Calculated properties

We ran r2SCAN with spin–orbit coupling on triclinic aluminum vanadium oxide AlVO4 (space group P-1) and found that its valence spin splitting is 0.00 meV, its valence spin splitting coefficient α is 0.00 eV Å, its conduction spin splitting is 0.00 meV and its conduction spin splitting coefficient α is 0.00 eV Å. We ran r2SCAN+rVV10 shifted to the HSE06 gap on monoclinic rubidium actinium neptunium sulfide Rb3Ac2NpS6 (space group C2/m) and found that its computed onset above band gap is 0.06 eV, its onset of direct absorption at 10 per μm is 4.31 eV, its direct absorption at 589 nm is 0.00 per μm and its efficiency of an ideal solar cell 0.5 μm thick by direct absorption is 14.4 %. We ran hybrid DFT (HSE06) on SrPd3Hf4O12 (space group Im-3) and found that its computed least direct gap is 2.98 eV, its computed band gap with spin-orbit coupling is 2.98 eV and its computed least direct gap with spin-orbit coupling is 2.98 eV. We ran DFT (r2SCAN) on CoPt6In (space group P4/mmm) and found that its magnetisation is 0.34 T and its spin polarisation at Fermi level is 4 %. We ran DFT (r2SCAN) on monoclinic Li3Sc2P3O12 and found that its electrons per atom (filled shells, Sc 3d) is 1.2, its band centre from the valence band top (filled shells, Sc 3d) is -3.32 eV, its electrons per atom (filled shells, P 3p) is 1.0, its band centre from the valence band top (filled shells, P 3p) is -4.92 eV, its electrons per atom (filled shells, O 2p) is 5.1 and its band centre from the valence band top (filled shells, O 2p) is -2.59 eV. When tetragonal Sc-Ru-Pd-Al compound ScRuPdAl (space group P4mm) is calculated with DFT (r2SCAN), the field gradient Vzz (Al) is -0.23 ×10²¹ V/m², the field gradient's asymmetry (Al) is 0.00, the quadrupole coupling size (Al) is 0.833 MHz and the highest NQR line (Al) is 0.250 MHz. When rhombohedral sodium lithium chromium bromide Na2LiCrBr6 (space group R3) is calculated with r2SCAN+U+rVV10, the site moments (Cr) is 2.93 μB. We ran DFT (r2SCAN) on cubic Li-Ta-Ir compound LiTaIr2 (space group Fm-3m) and found that its volume is 14 Å³ per atom.